{"compound": "Al3ZnHf2", "space_group": "R-3m", "method": "Eliashberg theory (on r2SCAN's linear response, with PBEsol's spin-orbit correction)", "electronic heat capacity coefficient calculated with r2SCAN, after any correction for spin-orbit interaction [mJ/(mol K²)]": 5.34, "anisotropic Eliashberg Tc with the r2SCAN functional (incl. SOC correction, if any) [K]": 0.0, "λe-ph": 0.14, "isotropic Migdal–Eliashberg critical temperature [K]": 0.0, "r2SCAN λ⟨ω²⟩ with spin-orbit correction where applied [meV²]": 74, "logarithmic average phonon frequency ω_log in r2SCAN, including any spin-orbit correction [meV]": 18.7}
{"compound": "SnPdSe3", "space_group": "C2/m", "method": "r2SCAN+rVV10", "bulk elastic modulus [GPa]": 27}
{"compound": "GaNi3La2", "space_group": "P63/mmc", "method": "DFT (PBEsol)", "G [GPa]": 15, "E [GPa]": 44}
{"compound": "beta-strontium orthosilicate", "space_group": "P21/c", "method": "r2SCAN meta-GGA", "proportion of the positive part of the thermal expansion coefficient α at 300 K cancelled by phonons with Grüneisen parameter γ < 0, from the r2SCAN functional [%]": 0.00, "αV/3 at 300 K (r2SCAN, full QHA) [ppm/K]": 11.5, "absolute difference between the r2SCAN mean linear thermal expansion coefficient from 300 to 1000 K and 5 × 10⁻⁶/K [ppm/K]": 7.09}